DFT results

(110) surface of silicon with every outermost atom terminated by a single hydrogen atom, etch step (*Si)(*SiH)SiF2 + HF(g) + HF(g) → (*Si)SiF3 + *SiH2 + HF(g) (HF breaking the Si-Si chain bond, with a second HF as the proton's relay; once the site has reacted with 1 HF), 1.25 nm² slab model by transition-state theory on HSE06-D3(BJ)//r2SCAN+rVV10 (remark: r2SCAN+rVV10 missed its lab check on barriers; a lower path may exist; other bonds change too) -> decadic logarithm of the barrier-crossing rate constant in s⁻¹ from the adsorbed state at 25 °C -17.3, decadic logarithm of the barrier-crossing rate constant in s⁻¹ from the adsorbed state at 250 °C -5.3, decadic logarithm of the barrier-crossing rate constant in s⁻¹ from the adsorbed state at 600 °C 1.0
SiO2(101) (α-cristobalite, 4.9 single silanols/nm²), reaction Zr-O-H* + Ti(OMe)4 → Zr-O-Ti(OMe)3* + MeOH (next cycle's ligand exchange; following O-H* + ZrCl4 → O-ZrCl3* + HCl and then O-ZrCl3* + H2O → O-ZrCl2(OH)* + HCl and then O-ZrCl2(OH)* + H2O → O-ZrCl(OH)2* + HCl and then O-ZrCl(OH)2* + H2O → O-Zr(OH)3* + HCl; the grafted Zr is bonded to one O and one OH of the surface), lateral cell size 1.63 nm² by transition-state theory on HSE06-D3(BJ)//r2SCAN+rVV10 (remark: r2SCAN+rVV10 missed its lab check on barriers; the products lie above the transition state) -> decadic logarithm of the unimolecular rate constant (s⁻¹) for reaction of the adsorbed complex at 100 °C 3.2, decadic logarithm of the unimolecular rate constant (s⁻¹) for reaction of the adsorbed complex at 200 °C 5.3, decadic logarithm of the unimolecular rate constant (s⁻¹) for reaction of the adsorbed complex at 300 °C 6.7, decadic logarithm of the unimolecular rate constant (s⁻¹) for reaction of the adsorbed complex at 400 °C 7.7
(111) surface of germanium with every outermost atom terminated by a single hydrogen atom, etch step (*Ge)SiH2(OH) + HF(g) + H2O(g) → *GeH + H2O(g) + SiH2F(OH)(g) (HF breaking the last Si-Ge back bond, with H2O as the proton's relay), 1.25 nm² slab model by transition-state theory on rev-vdW-DF2//r2SCAN+rVV10 (remark: r2SCAN+rVV10 missed its lab check on barriers) -> decadic logarithm of the barrier-crossing rate constant in s⁻¹ from the adsorbed state at 25 °C -4.9, decadic logarithm of the barrier-crossing rate constant in s⁻¹ from the adsorbed state at 250 °C 1.5, decadic logarithm of the barrier-crossing rate constant in s⁻¹ from the adsorbed state at 600 °C 4.8
β-Si3N4(0001) (OH: 6.0 nm⁻², NH: 6.0 nm⁻²), etch step (*N)2(*NH)SiF + HF(g) → (*N)(*NH)SiF2 + *NH (HF breaking the Si-N back bond (to *N)), 1.50 nm² slab model by transition-state theory on HSE06-D3(BJ)//r2SCAN+rVV10 with a ωB97M-V cluster correction (remark: r2SCAN+rVV10 missed its lab check on barriers; a higher saddle may lie on the way; the saddle may be that of another motion; the surface is metastable, as it has a lower form) -> decadic logarithm of the barrier-crossing rate constant in s⁻¹ from the adsorbed state at 25 °C -11.2, decadic logarithm of the barrier-crossing rate constant in s⁻¹ from the adsorbed state at 250 °C -1.3, decadic logarithm of the barrier-crossing rate constant in s⁻¹ from the adsorbed state at 600 °C 3.9